Computed values

- inverse Heusler Fe2CoSi (F-43m), under biaxial strain of -0.75% in the (001) plane: HSE06 calculated energy band gap 0.0 eV
- Cs3Au3P2 (R-3m), +2.25% [11-20] uniaxial strain, lateral dimensions fixed: SCAN+rVV10 calculated energy band gap 1.2 eV
- NbRh2Al (P4/mmm), in the MoRh2Al lattice: MN12-L calculated energy band gap 0.0 eV
- YAu2Ge2 (I4/mmm), in the YPd2Ge2 lattice: HSE06 calculated energy band gap 0.0 eV